decomposition of adsorbed RhO(CH2CHCH2) to adsorbed RhO and adsorbed CH2CHCH2 on the Rh(211) surface by rev-vdW-DF2 (remark: this method puts whole depositions too far uphill) => reaction energy with each species adsorbed separately -0.41 eV
surface step TiBr4* + AlCl2* → AlBrCl2* + TiBr3* on the aluminum-terminated (110) face of Al3Ti by RPBE//rev-vdW-DF2 (remark: this method puts whole depositions too far uphill; the program warned about an electronic state) => reaction energy with each species adsorbed separately -0.04 eV